Computed values

According to strained cells' stresses (r²SCAN+rVV10), ordered ZnSe0.8S0.2 in R3m has a longitudinal elastic constant supplied to AMSET of 111 GPa.
At the r²SCAN level, ZrCu2Zn in Fm-3m shows a crystallographic density D_x of 8.06 g cm⁻³, a formation energy with respect to competing phases of -3 meV/atom, a cohesive energy of 3.99 eV/atom and a total DOS at the Fermi energy of 0.31 per eV per atom.